DFT results

DFT (PBEsol) run on Sr3V2O8 (space group C2), (100) surface, 4.4 Å film finished: electron affinity (EA) = 1.71 eV
DFT (r2SCAN) run on monoclinic tin niobate (space group #15), (001) slab, 5.6 Å thin film (remark: doubtful: the cells may differ in a second way, such as a distortion that only some of them made, so their differences needn't come from the stated change) finished: electron affinity (EA) = 3.98 eV
HLE17 run on monoclinic BiAlTe3 (space group #11), (110) slab, 11.1 Å thin film finished: electron affinity (EA) = 5.14 eV
DFT (PBEsol) run on tetragonal Tl4InBr5 (space group #87), (100) slab, 10.3 Å thin film finished: electron affinity (EA) = 3.02 eV
r2SCAN+rVV10 run on GaAlBAs3 (space group Cm), (010) surface, 9.4 Å film finished: electron affinity (EA) = 4.35 eV
LAK run on trigonal GaAl3As2Sb2 (space group #156), (11-20) slab, 10.4 Å thin film finished: electron affinity (EA) = 3.70 eV
DFT-LDA run on monoclinic Mg2HfO4 (space group #12), (100) slab, 21.1 Å thin film finished: electron affinity (EA) = 2.62 eV
DFT-LDA run on orthorhombic MgZrN2 (space group #62), (001) slab, 11.1 Å thin film finished: electron affinity (EA) = 2.31 eV
HISS run on trigonal Y3ScC2Se2 (space group #156), (11-20) slab, 5.5 Å thin film finished: electron affinity (EA) = 2.90 eV
HISS run on rhombohedral CoPtF6 (space group #148), (10-10) slab, 7.2 Å thin film finished: electron affinity (EA) = 8.12 eV
mTASK run on monoclinic MgCd2Se3 (space group #12), (110) slab, 11.2 Å thin film finished: electron affinity (EA) = 2.86 eV
GAM run on double perovskite calcium magnesium tungstate, (010) slab, 5.6 Å thin film finished: electron affinity (EA) = 1.97 eV
HSE12 run on TiSiO4 (space group P-421m), (100) surface, 10.9 Å film finished: electron affinity (EA) = 4.99 eV
r2SCAN+SOC run on trigonal RaCd2Sb2 (space group #164), (11-20) slab, 12.0 Å thin film finished: electron affinity (EA) = 3.08 eV
SCAN+rVV10 run on vacancy-ordered double perovskite rubidium hexaiodopalladate, (111) slab, 19.1 Å thin film finished: electron affinity (EA) = 5.45 eV
rev-vdW-DF2 run on monoclinic Hf3TiS4Se4 (space group #8), ultrathin sheet, 2-layer-thick film finished: electron affinity (EA) = 5.58 eV